Calculated properties

At the r2SCAN with spin–orbit coupling level, Sc2FeAl4Si2 (I4/mmm) shows a magnetic anisotropy constant of 0.013 MJ/m³ and a magnetic anisotropy energy of 0.012 meV per magnetic atom.
According to HSE06, Ca2NiAs2 (Cmc21) has a calculated band gap of 0.00 eV.
According to r²SCAN, hexagonal CrMnGaC (#187) has a net moment of 0.00 μB per atom.
At the r²SCAN level, Zr3Ni4As4 (Pm) shows an electrons per atom (filled shells, As 4p) of 3.8 and a band centre from the Fermi level (filled shells, As 4p) of -4.38 eV.
According to r²SCAN, orthorhombic Pd<sub>2</sub>GeAs (#26) has a unscreened plasma energy of free electrons of 4.87 eV, a least unscreened plasma energy over polarisations of 4.45 eV, a lowest plasmon of 17.88 eV, a plasmonic quality −ε1/ε2 at 633 nm of 0.24, a sunlight absorbed by an opaque piece of 37 % and a daylight through a 10 nm film of 26 %.
According to r²SCAN, tetragonal TmCuSb<sub>2</sub> (#129) has a states at the Fermi level per eV per atom of its element (Tm 5d) of 0.24, a states at the Fermi level per eV per atom of its element (Cu 3d) of 0.094, a states at the Fermi level per eV per atom of its element (Sb 5s) of 0.029 and a states at the Fermi level per eV per atom of its element (Sb 5p) of 0.36.
At the r²SCAN level, La2Ni4ZnSn3 (P-4m2) shows a unscreened plasma energy of free electrons of 3.72 eV, a least unscreened plasma energy over polarisations of 3.07 eV, a lowest plasmon of 13.36 eV, a plasmonic quality −ε1/ε2 at 633 nm of 0.23, a sunlight absorbed by an opaque piece of 44 % and a daylight through a 10 nm film of 37 %.
According to r²SCAN, HfNi2Zn (Fm-3m) has an electrons per atom (filled shells, Hf 5d) of 3.4, a band centre from the Fermi level (filled shells, Hf 5d) of -2.87 eV, an electrons per atom (filled shells, Ni 3d) of 8.9, a band centre from the Fermi level (filled shells, Ni 3d) of -2.16 eV, an electrons per atom (filled shells, Zn 3d) of 9.9 and a band centre from the Fermi level (filled shells, Zn 3d) of -7.22 eV.
According to r2SCAN+U shifted to the HSE06 gap, triclinic Li<sub>4</sub>Mn<sub>3</sub>Fe<sub>3</sub>Sb<sub>2</sub>O<sub>16</sub> (#1) has a calculated onset above band gap of 0.08 eV, an onset of direct absorption at 10 per μm of 4.25 eV, a direct absorption at 589 nm of 0.00 per μm and an efficiency of an ideal solar cell 0.5 μm thick by direct absorption of 12.3 %.
At the r²SCAN level, Ti3Cu4Sn2 (P-62m) shows an elastic constant (C11) of 199 GPa, an elastic constant (C12) of 91.9 GPa, an elastic constant (C13) of 96.9 GPa, an elastic constant (C33) of 189 GPa and an elastic constant (C44) of 72.6 GPa.
At the r²SCAN level, tetragonal La<sub>2</sub>Ir<sub>2</sub>AsPO<sub>2</sub> (#99) shows a plasma frequency of 3.18 eV, a rms Fermi velocity of 5.01 ×10⁵ m/s, a resistivity times mean free path of 24.6 ×10⁻¹⁶ Ω m², a lowest plasma frequency of 0.67 eV, a highest plasma frequency of 3.86 eV and a resistivity times mean free path along best axis of 16.7 ×10⁻¹⁶ Ω m².
According to r²SCAN, tetragonal Co<sub>3</sub>NiAl<sub>4</sub> (#123) has a nearest neighbours (Co–Al) of 2.44 Å and a nearest neighbours (Ni–Al) of 2.48 Å.